Computed values

| Formula | Space group | Case | Functional | Remark | Result |
|---|---|---|---|---|---|
| an O vacancy with added F near the interface of SiO2 on Si(001) (model 2) | - | 0.8 Å into the Si from interface 1 | DFT-r2SCAN | one site in one model; not checked against measurements | E(products) − E(reactants) for passivation by atom exchange with molecular F2, with εF at silicon midgap -3.25 eV; reaction energy ΔE of defect + HF → passivated defect + 1/2 H2 (Fermi level at Si midgap, negative when exothermic) -0.44 eV |
| Ta diffusion along the coincidence interface of Mo(001) with TiN(001) | - | periodic interface cell with 8:9 surface cells, 45° between the lattices, TiN strain -0.7% × -0.7% | DFT-PBEsol | the same calculation in r2SCAN missed its lab check; an idealized interface | E_segr vs the solute in its ground-state site in bulk Mo (<0 = bound) -0.40 eV |
| amorphous In-Ga-Zn oxide (In:Ga:Zn = 3:1:1) | - | In atom (bonded to 6 O; 3.76 Å from the defect) (the higher in coupling of 2 such) at an O vacancy holding two H (charge 0; as two H on metals; the missing O was bonded to 4 In; nearest metals In at 2.1 Å, In at 2.2 Å, In at 2.4 Å, In at 2.6 Å and In at 3.8 Å) | DFT-r2SCAN | such values missed their lab check, which had only other elements; a learned potential made the glass; the structure isn't a minimum in HSE06 | ¹¹⁵In nuclear quadrupole coupling constant (C_Q) 222 MHz; EFG asymmetry parameter η 0.32 |
| isolated Pd adatom at the A step of stepped Ir(111) (square microfacet) | - | - | transition-state theory on PBEsol with r²SCAN+rVV10's prefactor | the same calculation in r2SCAN+rVV10 missed its lab check on barriers | rate constant k(25 °C) per path for descent of the step by hopping 12000 s⁻¹; rate constant k(100 °C) per path for descent of the step by hopping 520000 s⁻¹; rate constant k(250 °C) per path for descent of the step by hopping 4e+07 s⁻¹; rate constant k(400 °C) per path for descent of the step by hopping 4.4e+08 s⁻¹ |
| amorphous ZrF4 | - | reaction Zr(py)* + 4 F* → Zr vacancy + ZrF4(py)(g) (py = pyridine) at a top Zr atom (originally bonded to 6 F), 1.39 nm² cell | rev-vdW-DF2//r²SCAN+rVV10 | not checked against measurements; one site of one small amorphous model | E_des of the etch product 2.78 eV |
| gas-phase protolysis Ru(EtCp)(dmpd) + HI → Ru(dmpd)I + EtCpH | - | EtCpH: 1-ethylcyclopentadiene, dmpd: 2,4-dimethylpentadienyl | ωB97X-D3(BJ) | - | S(products) − S(reactants) at 298 K and 1 bar 59.9 J/(mol K); ΣZPE(products) − ΣZPE(reactants) 8.6 kJ mol⁻¹ |
| wurtzite gallium nitride | P63mc | Mg_{Ga}–Mn_{Ga}, charge -1, spin 2, about Cs symmetry, nucleus: Ga with 4 N at 1.92 to 1.95 Å, 3.21 Å from the atom with the most spin, mean of 2 alike | PBEsol on HSE06 geometries | the isotropic part lacks core polarization | isotropic hf interaction constant a of ⁶⁹Ga 17.6 MHz; axial hyperfine coupling constant b of ⁶⁹Ga (with A∥ = a + 2b) 1.01 MHz |
| ruthenium aluminide (RuAl) | Pm-3m | vacancy-mediated Ga diffusion, substitutional on the Ru site, paired with V_Ru | PBEsol on r²SCAN geometries | the same calculation in r2SCAN missed its lab check; an upper bound | activation energy of diffusion at a fixed vacancy concentration 2.26 eV |
| bare Cu(111) | - | C atom (in CH3; bonded to 3 H, and to 3 Cu of the surface) of the adsorbed product of the step AlMe2(OiPr) → AlMe(OiPr)* + Me*, coverage 1.14 per nm² | r²SCAN ΔSCF on r²SCAN+rVV10 geometries | its lab check passed, but had no case like this; the product may have lower forms | C 1s core-level binding energy relative to EF (calibrated against one experimental peak) 283.67 eV |
| the reaction WCl* → W* + Cl* on Si-terminated tetragonal WSi2(112) precovered with 14.5 O per nm² | - | 1.24 nm² cell | RPBE//rev-vdW-DF2 | the surface itself rearranges; the layer rearranges into a higher form than its reference, and a lower one may exist; an adsorbed state may be short-lived; the layer has a lower arrangement that the search missed; the barrier may be too high, as the path starts above the reactants' lowest state; may include a further rebuilding of the surface; no saddle, and the path may rise further | proposed-path peak energy vs. separately adsorbed products 2.06 eV |
| β-Si3N4(0001) covered with NH2 (6.0 nm⁻²) and NH (6.0 nm⁻²) | - | band of the wag of NH2 bonded to Hf and Si (mixed with the Si-N stretch of NH2 bonded to Hf and Si; the 4th highest in wavenumber of 4 such; one mode per cell) at the reacting site after the step N-H* + HfI4 → N-HfI3* + HI, 1.5 nm² per periodic cell | DFT-PBEsol | not checked against measurements; the product may have lower forms; less sure, as it couples to atoms that were held | IIR per cell (E ⊥ surface) 9.7 km/mol |
| (101) surface of α-cristobalite SiO2 with 4.9 Q³ silanols/nm² | - | gain peak (mostly the antisymmetric N-H stretch of NH2 bonded to Hf) in the infrared difference spectrum (after less before, reacting groups only, field normal to the surface, 20 cm-1 line width) of the step O-HfI3* + NH3 → O-HfI2(NH2)* + HI (earlier: HfI4 binds at O-H and loses I as HI), 1.6 nm² per periodic cell | r²SCAN+rVV10 | not checked against measurements; the product may have lower forms | IR intensity gained per cell (single-line equivalent at equal height) 7.3 km/mol |
| MgZnO2 | Pmc21 | Re_{Mg} defect, atomically ordered alloy | DFT-r2SCAN | the spin is unsure | number of unpaired electrons in the +4 charge state 1; number of unpaired electrons in the +3 charge state 2; number of unpaired electrons in the 0 charge state 3; m_loc(Re), q = +4, PAW-sphere projection 0.77 μB; m_loc(Re), q = +3, PAW-sphere projection 1.56 μB; m_loc(Re), q = 0, PAW-sphere projection 2.40 μB |
| 1L-PtSe2 on polar 1L-Al2Se3 (α-In2Se3 type) | - | 1×1 polar layer strained to the 1×1 PtSe2 lattice, with its polarization and tetrahedrally coordinated side toward the overlayer | rev-vdW-DF2 | not checked against measurements | electrostatic potential step ΔV (upper minus lower vacuum) 1.571 V |
| Si3Ge (P-4m2) with N on 1.56% of the Ge sites (1.9×10²⁰ cm⁻³) | - | ordered alloy, periodic array of neutral dopants, at the undoped r2SCAN lattice, site symmetry m, no spin-orbit coupling | TASK on r²SCAN geometries | not checked against measurements; another form is close in energy, and other methods may prefer it | magnetic moment per impurity atom 1 μB; N magnetic moment 0.05 μB; contribution of N's neighbours to the magnetic moment 0.28 μB |
| one S atom on free-standing monolayer h-BN with a Stone-Wales defect | - | the relaxed defect's two sides differ, and one is called the upper | RPBE-D3(0) on r²SCAN+rVV10 geometries | r2SCAN+rVV10 missed the one such barrier measured; bonds of the sheet break open; new bonds form within the sheet; leaves out a step that changes one of the sheet's bonds; the atom heals the defect; only between two bound sites, not for getting free; partly strain, at r2SCAN+rVV10's lattice constant | Eb (from above, from the landing site) 2.30 eV; barrier to pass through the sheet from where it lands, from below 2.30 eV |
| C interstitial at the coincidence-lattice interface between Al3Sc(111) and N-terminated wurtzite AlN(000-1) | - | one solute per 1.16 nm² of interface, lattice-matched at 4:13 surface cells with a 13.9° twist, mismatch strain of 3.2% and 3.2% taken up by AlN | DFT-PBEsol | not checked against measurements; an idealized interface, with no sites tried inside the AlN | most negative segregation energy from an interstitial site in bulk Al3Sc (negative if segregation is favoured) -1.15 eV |
| reaction TaH(NH3)Cp2* → Ta(NH3)Cp2* + H* on N-terminated ε-TaN(10-11) | - | - | rev-vdW-DF2 | this method puts whole depositions too far uphill; an adsorbate's ring lies on the surface, and has nearly left its metal | ΔrE for separately adsorbed species -0.90 eV |
| surface-hydroxylated bixbyite-structured In2O3(111) bearing 3.4 bridge-bonded OH per nm² | - | C atom (in C5H7O2; bonded to 3 H and C; one of 2 alike) of reacted acetylacetone (enol) (split into C5H7O2 (on In) and H (on O)), areal coverage of 0.56 per square nanometer | r²SCAN+rVV10 | other products may be lower | distance from C to its nearest bonded H neighbour 1.09 Å; maximum bond distance r_max(C–H) 1.10 Å; carbon–carbon bond length 1.50 Å; height above the topmost non-hydrogen atom of the adsorbate-free surface 2.0 Å |
| F_1 on Ru(10-10) | - | - | DFT-PBEsol | the same calculation in r2SCAN+rVV10 missed its lab check on barriers | lowest-barrier direction's hop activation energy 0.114 eV; Ea for hopping along the second-fastest diffusion direction 0.628 eV |
| amorphous indium zinc oxide with an atomic In:Zn ratio of 1:5 | - | O atom (neighbours Zn at 1.94 Å (which has 4 O), Zn at 1.95 Å (4 O), In at 2.11 Å (5 O); 3.9 Å from the defect) at an O vacancy (charge 0; the missing O was bonded to 1 In and 3 Zn; nearest metals Zn at 1.6 Å, Zn at 2.1 Å, Zn at 2.3 Å, In at 2.6 Å and Zn at 3.3 Å), convolved with a 1 eV broadening function, energies calibrated on the observed peak of ZnO | r²SCAN with half a core hole | not checked against measurements; a learned potential made the glass | peak absorption cross section at the oxygen K edge (1st peak out of 3) 0.90 Mb; O K-edge absorption cross section at the 2nd of 3 peaks 0.97 Mb; O K-edge XAS peak height (absolute cross section, 3rd of 3 peaks) 0.45 Mb |
| hydroxylated monoclinic HfO2(001), with 7.6 bridging OH per nm², then modified (OH replaced by Cl: 0.9 per nm²) | - | recoil ejection of HfCl from the surface, Hf at z_top − 1.80 Å (z_top = highest atom), HfCl kicked as one unit along the outward normal with its shared ligands, bonded to the surface via 5 Hf-O and 1 Cl-Hf, A = 1.06 nm², T = 0 K, 18.21 eV recoil, single trajectory | r²SCAN molecular dynamics | may be off, as the trajectory didn't conserve energy well | θ of ejected HfClO(OH) (from the normal, on clearing the surface) 3 deg; parallel kinetic energy E∥ of HfClO(OH) on clearing the surface 0.01 eV; internal kinetic energy E_kin,int of HfClO(OH) on clearing the surface 1.25 eV; E_kin of the slab at the instant the ejected HfClO(OH) clears the surface 3.85 eV; greatest atomic displacement in the substrate at the instant the recoiling HfClO(OH) escapes 2.51 Å |
| gaseous BH2(NMe3) | - | name: dihydrido(trimethylamine)boron | binary-encounter-Bethe (BEB) theory on G0W0 levels//ωB97X-D3(BJ) | not checked against measurements | energy of the electron-impact ionisation cross-section maximum 69 eV |
| reaction Mo(CH2CHCH2)Cp(CO)2* → Mo(cyclo[CCHCHCHCH])(CH2CHCH2)(CO)2* + H* on Mo(321) precovered with 1.8 CH2CHCH2 per nm² | - | slab cell with a surface area of 1.67 nm² | harmonic transition-state theory on r²SCAN+rVV10//rev-vdW-DF2 | the same calculation in rev-vdW-DF2 missed its lab check on clean surfaces' barriers; the layer rearranges into a higher form than its reference, and a lower one may exist; the search may have missed a lower arrangement of the layer; may be too fast, as any rise to the separated fragments isn't counted | base-10 logarithm of the reaction probability per incident gas molecule at 300 °C, if not blocked by the layer 0.0 |
| amorphous indium gallium oxide with an atomic In:Ga ratio of 1:1 | - | O atom (bonded to 2 In and 1 Ga; 3.85 Å from the defect) at an O vacancy (charge +2; the missing O was bonded to 2 In and 2 Ga; nearest metals Ga at 2.0 Å, Ga at 2.1 Å, In at 2.4 Å, In at 2.5 Å and Ga at 3.2 Å) | DFT-r2SCAN | such values missed their lab check; a learned potential made the glass | C_Q(¹⁷O) 4.85 MHz; EFG asymmetry parameter η 0.59 |
| titanium carbide (TiC) | Fm-3m | migration of the Ge interstitial | DFT-r2SCAN | not checked against measurements | Em (3D) 3.65 eV; formation energy of the highest transition state for Ge migration, referenced to bulk Ge 9.97 eV; relative energy of the true interstitial configuration, referenced to the most stable configuration with the atom on a host site 1.43 eV; migration barrier for purely interstitial diffusion, without occupying a host lattice site 2.23 eV |
| V_O near the a-ZrO2/a-SiO2 interface | - | at a depth of 1.3 Å in amorphous ZrO2 from interface 2, 3-fold coordinated by Zr | HISS | one site in one model; one charge is only metastable; the glass itself may hold the carrier; the defect moves or rebonds away from this site; a nearby site is lower; a lower state of another sort isn't counted; a lower structure may be missing; the same calculation in HSE06 missed its lab check | (+2/+1) charge transition level above the a-ZrO2 VBM 6.07 eV |
| 4H-silicon carbide | P63mc | Ga_{Si}–C_{i}, 4H polytype, charge -1, on the Si site with 4 C at 1.88 to 1.89 Å and the C site with 4 Si at 1.88 to 1.90 Å, atom: Si with 5 C at 1.86 to 1.94 Å, 1.9 Å from the defect | PBEsol ΔSCF on r²SCAN geometries | such values missed their lab check; the frozen core may make Si's shifts 10 to 20% too large | Si 2p binding energy shift with respect to the corresponding site in the pristine bulk -0.63 eV; Si 2p XPS chemical shift vs. the mean of all silicon sites in the defect-free crystal -0.61 eV |
| the reaction cyclo[CCH2CH2CHCHCH2CH2CH]* + O* → cyclo[CCH2CH2CHCHCH2CHCH]* + OH* on Rh(100) | - | - | r²SCAN+rVV10//rev-vdW-DF2 | the same calculation in rev-vdW-DF2 missed its lab check | ETS − EIS, with the reactants adsorbed separately as the initial state 1.12 eV |
| orthorhombic (Pca2_1) Hf0.5Zr0.5O2(001) ferroelectric capacitor with Ti-terminated TiN(111) electrodes at zero bias | - | 8 cation planes thick, ordered alloy, rock-salt TiN strained to fit the film, abrupt single-domain model, polarization counted from cubic fluorite, with Ta in place of all the outermost cations and 1/2 O added for each outermost cation at its top interface, polarized away from the top interface | PBEsol on r²SCAN+rVV10 geometries | the same calculation in HSE06 missed its lab check; the film became distorted at an interface | Schottky barrier for electrons ΦBn (P away from the contact) 1.13 eV; electron barrier height for polarization directed toward the interface 0.28 eV; hole injection barrier at the electrode from which the polarization points away 2.87 eV; EF − EV at the interface that the polarisation points towards 3.72 eV |
| the reaction Ni(PF3)4(g) + SiH4(g) → NiSi(s) + 4 PF3(g) + 2 H2(g) | - | - | rev-vdW-DF2 | this method missed its lab check, putting depositions too far uphill | ΔG at 200 °C with each gas at 1 bar -2.38 eV; ΔG at 300 °C with each gas at 1 bar -2.95 eV; ΔG at 400 °C with each gas at 1 bar -3.52 eV |
| Si(100)-(2×1), with one Cl on each dimer atom | - | etch step (*Si)2(*SiCl)SnCl → the surface without it + SnCl2(g) (SnCl2 leaving, with its neighbour's Cl; Sn in place of the reacting Si atom), 1.18 nm² cell | r²SCAN+rVV10 | its k-points omit Γ, so the gap may be too wide | position of the slab's highest filled level prior to reaction, with the vacuum level set to zero -6.24 eV; lowest unoccupied level of the slab relative to the vacuum level before reaction -4.77 eV |